{"formula": "fluorite-type cobalt disilicide", "sg": "Fm3̄m, #225", "case": "+6.75% [110]/[001] shear strain", "xc": "HSE03", "density of states within about 0.2 eV of the Fermi level [states/eV per atom]": 0.282, "mean Fermi velocity [10⁵ m/s]": 8.827, "energy relative to the unstrained cell [meV/atom]": 17.13, "shear stress [GPa]": 6.144}
{"formula": "Ag5In", "sg": "R32", "xc": "BEEF-vdW", "density of states within about 0.2 eV of the Fermi level [states/eV per atom]": 0.286}
{"formula": "Mg5Li", "sg": "P-62m", "xc": "HSE", "density of states within about 0.2 eV of the Fermi level [states/eV per atom]": 0.309}
{"formula": "rock-salt indium arsenide", "sg": "Fm3̄m, #225", "xc": "AM05", "density of states within about 0.2 eV of the Fermi level [states/eV per atom]": 0.580, "mean Fermi velocity [10⁵ m/s]": 8.320}
{"formula": "AlGaCdSc", "sg": "Pmmm, #47", "case": "same cell size and shape as ScZnGaAl", "xc": "GGA-PBEsol", "density of states within about 0.2 eV of the Fermi level [states/eV per atom]": 0.301, "mean Fermi velocity [10⁵ m/s]": 7.583}
{"formula": "MoZr₂CN", "sg": "C2, #5", "xc": "HSE", "density of states within about 0.2 eV of the Fermi level [states/eV per atom]": 0.238}
{"formula": "Mo₈W", "sg": "I4/mmm, #139", "xc": "AM05", "density of states within about 0.2 eV of the Fermi level [states/eV per atom]": 0.604}
{"formula": "Ta4WCr", "sg": "P4/mmm", "xc": "BLYP", "density of states within about 0.2 eV of the Fermi level [states/eV per atom]": 1.073}
{"formula": "Pt₃Hf₅", "sg": "P4̄m2, #115", "xc": "MS2", "density of states within about 0.2 eV of the Fermi level [states/eV per atom]": 0.719}
{"formula": "CsCl-type iron monosilicide", "xc": "DFT-LDA", "density of states within about 0.2 eV of the Fermi level [states/eV per atom]": 0.356, "mean Fermi velocity [10⁵ m/s]": 1.952}
{"formula": "iron diboride (FeB₂)", "sg": "P6/mmm, #191", "case": "same cell size and shape as MoB₂", "xc": "optB88-vdW", "density of states within about 0.2 eV of the Fermi level [states/eV per atom]": 0.627, "mean Fermi velocity [10⁵ m/s]": 3.163, "spin polarisation near the Fermi level [%]": -16.55, "largest spin moment on one atom [μB]": 2.846}
{"formula": "Pt₂TaSSe₅", "sg": "P3m1, #156", "case": "P = 1 GPa", "xc": "OFR2", "density of states within about 0.2 eV of the Fermi level [states/eV per atom]": 0.276}
{"formula": "ordered In₀.₂₅Ga₀.₅Al₀.₂₅", "sg": "Pmmm, #47", "xc": "r2SCAN+SOC", "density of states within about 0.2 eV of the Fermi level [states/eV per atom]": 0.391, "mean Fermi velocity [10⁵ m/s]": 10.69}
{"formula": "MoTaSe₂Te₂", "sg": "P3m1, #156", "case": "-0.8% (0001) biaxial strain", "xc": "DFT-LDA", "density of states within about 0.2 eV of the Fermi level [states/eV per atom]": 0.509}
{"formula": "Mg3CuGa2Al3", "sg": "P-62m", "xc": "HSE", "density of states within about 0.2 eV of the Fermi level [states/eV per atom]": 0.270}
{"formula": "GeMo₃C₃Sn", "sg": "Amm2, #38", "xc": "DFT-LDA", "density of states within about 0.2 eV of the Fermi level [states/eV per atom]": 0.394}